First-principles data

HSE gives Hf2C (hafnium carbide) (space group P-31m) (on the lattice of Ta2C) a frequency of the lowest Γ-point optical mode (negative values denote imaginary frequencies) of 55.50 cm^-1.
SevenNet-l3i5 (machine-learned potential) predicts that TaNbAsP (space group Pmm2) has a frequency of the lowest Γ-point optical mode (negative values denote imaginary frequencies) of 62.62 cm^-1.
vdW-DF2 predicts that WSi2C3 (space group Imm2) has a frequency of the lowest Γ-point optical mode (negative values denote imaginary frequencies) of 174.8 cm^-1.
PET-OMat-S (machine-learned potential) gives the Ca-Zn-Ga compound Ca2ZnGa (space group Fm-3m) a frequency of the lowest Γ-point optical mode (negative values denote imaginary frequencies) of 67.12 cm^-1.
MEAM (force field) predicts that L12 MnNi3 (space group Pm-3m) (-2% uniaxial strain along [110]) has a frequency of the lowest Γ-point optical mode (negative values denote imaginary frequencies) of 211.1 cm^-1.
r²SCAN gives Sr3CuAg2As3 (space group R32) a frequency of the lowest Γ-point optical mode (negative values denote imaginary frequencies) of 69.67 cm^-1.
HSE predicts that ZrNbAs (zirconium niobium arsenide) (space group I4/mmm) has a frequency of the lowest Γ-point optical mode (negative values denote imaginary frequencies) of 118.0 cm^-1.
GGA-PBEsol gives ZnCdCu4O6 (space group Pmm2) a frequency of the lowest Γ-point optical mode (negative values denote imaginary frequencies) of 64.08 cm^-1.
GGA-PBEsol gives Ba2GeS4 (space group Ama2) (on the lattice of Ba2SiS4) a frequency of the lowest Γ-point optical mode (negative values denote imaginary frequencies) of 40.63 cm^-1, an average high-frequency dielectric constant of 5.297 and an isotropically averaged refractive index n(λ → ∞) of 2.301.
PBEsol+D3(BJ) predicts that La3AlO (lanthanum aluminum oxide) (space group Pm-3m) has a frequency of the lowest Γ-point optical mode (negative values denote imaginary frequencies) of 88.95 cm^-1.
GGA-PBEsol predicts that CaSc2B2O7 (space group R32) (at 2 GPa) has a frequency of the lowest Γ-point optical mode (negative values denote imaginary frequencies) of -32.50 cm^-1, an average high-frequency dielectric constant of 2.870, an isotropically averaged refractive index n(λ → ∞) of 1.694 and an extraordinary minus ordinary refractive index of 0.014.
MACE-MPA-0 (machine-learned potential) predicts that Ca2MgO3 (calcium magnesium oxide) (space group P-3m1) has a frequency of the lowest Γ-point optical mode (negative values denote imaginary frequencies) of 156.3 cm^-1.
PET-MAD-S 1.6 (machine-learned potential) predicts that CdZn5S4Se2 (space group P3m1) has a frequency of the lowest Γ-point optical mode (negative values denote imaginary frequencies) of 28.16 cm^-1.
r²SCAN gives Cs2PbZn2S4 (cesium lead zinc sulfide) (space group C2/m) a frequency of the lowest Γ-point optical mode (negative values denote imaginary frequencies) of 43.42 cm^-1, an average high-frequency dielectric constant of 5.108 and an isotropically averaged refractive index n(λ → ∞) of 2.260.
GGA-PBEsol predicts that Zr2CuGe (zirconium copper germanide) (space group P4/mmm) has a frequency of the lowest Γ-point optical mode (negative values denote imaginary frequencies) of 64.15 cm^-1.
PET-OMat-S (machine-learned potential) predicts that the Nb-Au compound NbAu4 (space group I4/m) (-2.4% uniaxial strain along [001]) has a frequency of the lowest Γ-point optical mode (negative values denote imaginary frequencies) of 68.49 cm^-1.